Calculated properties

monoclinic ferroelectric tin thiohypodiphosphate was studied in DFT (r2SCAN), where its band edge's slope at 300 K (valence edge at a fixed lattice) equals 0.41 meV/K, its band edge's zero point shift (valence edge at a fixed lattice) equals 79 meV and its band edge's shift at 300 K (valence edge at a fixed lattice) equals 171 meV.

2H-MoSe2 [P63/mmc] was studied in DFT (r2SCAN), where its band edge's slope at 300 K (valence edge at a fixed lattice) equals 0.01 meV/K, its band edge's zero point shift (valence edge at a fixed lattice) equals 5 meV and its band edge's shift at 300 K (valence edge at a fixed lattice) equals 5 meV.

calcium tetraborate [Pmn2_1, no. 31] was studied in DFT (r2SCAN), where its band edge's slope at 300 K (conduction edge at a fixed lattice) equals -0.25 meV/K, its band edge's zero point shift (conduction edge at a fixed lattice) equals -324 meV and its band edge's shift at 300 K (conduction edge at a fixed lattice) equals -365 meV.

calcium indate [Fd-3m, no. 227] was studied in DFT (r2SCAN), where its band edge's slope at 300 K (conduction edge at a fixed lattice) equals -0.24 meV/K, its band edge's zero point shift (conduction edge at a fixed lattice) equals -121 meV and its band edge's shift at 300 K (conduction edge at a fixed lattice) equals -158 meV.

Within DFT (r2SCAN), strontium orthoborate [R-3c, no. 167] is found to have a band edge's slope at 300 K (conduction edge at a fixed lattice) of -0.47 meV/K, a band edge's zero point shift (conduction edge at a fixed lattice) of -219 meV and a band edge's shift at 300 K (conduction edge at a fixed lattice) of -302 meV.

Within DFT (r2SCAN), AgIn5Te4Se4 [P-42m, no. 111] (remark: By 300 K the gap moves by over half of itself, which is too much for a theory of second order) is found to have a band edge's slope at 300 K (conduction edge at a fixed lattice) of -0.21 meV/K, a band edge's zero point shift (conduction edge at a fixed lattice) of -21 meV and a band edge's shift at 300 K (conduction edge at a fixed lattice) of -73 meV.

Within DFT (r2SCAN), orthorhombic magnesium silicon nitride [Pna2_1, no. 33] is found to have a band edge's slope at 300 K (conduction edge at a fixed lattice) of -0.26 meV/K, a band edge's zero point shift (conduction edge at a fixed lattice) of -190 meV and a band edge's shift at 300 K (conduction edge at a fixed lattice) of -227 meV.

corundum-type indium sulfide was studied in DFT (r2SCAN), where its band edge's slope at 300 K (valence edge at a fixed lattice) equals 0.29 meV/K, its band edge's zero point shift (valence edge at a fixed lattice) equals 65 meV and its band edge's shift at 300 K (valence edge at a fixed lattice) equals 122 meV.

Within DFT (r2SCAN), YAlO3 [Pnma] is found to have a band edge's slope at 300 K (valence edge at a fixed lattice) of 0.30 meV/K, a band edge's zero point shift (valence edge at a fixed lattice) of 293 meV and a band edge's shift at 300 K (valence edge at a fixed lattice) of 333 meV.

Within DFT (r2SCAN), Sr2Hf3O8 [C2/m, no. 12] is found to have a band edge's slope at 300 K (conduction edge at a fixed lattice) of -0.28 meV/K, a band edge's zero point shift (conduction edge at a fixed lattice) of -253 meV and a band edge's shift at 300 K (conduction edge at a fixed lattice) of -293 meV.

Within DFT (r2SCAN), low-temperature argyrodite Cu8GeS6 is found to have a band edge's slope at 300 K (valence edge at a fixed lattice) of 0.03 meV/K, a band edge's zero point shift (valence edge at a fixed lattice) of 21 meV and a band edge's shift at 300 K (valence edge at a fixed lattice) of 25 meV.

Within DFT (r2SCAN), ordered In0.5Al0.5N [Pmc2_1, no. 26] is found to have a band edge's slope at 300 K (valence edge at a fixed lattice) of 0.17 meV/K, a band edge's zero point shift (valence edge at a fixed lattice) of 120 meV and a band edge's shift at 300 K (valence edge at a fixed lattice) of 150 meV.